Calculated properties

gas-phase fragmentation of the Ti(O)H2⁻ anion to O⁻ and neutral TiH2 by ωB97M-V//ωB97X-D3(BJ) (remark: not checked against measurements; unsure, as CCSD(T) disagrees) => D(0 K) 7.04 eV
gas-phase fragmentation of the RuF(OH)⁻ anion to F⁻ and neutral Ru(OH) by ωB97M-V//ωB97X-D3(BJ) (remark: not checked against measurements) => D(0 K) 3.48 eV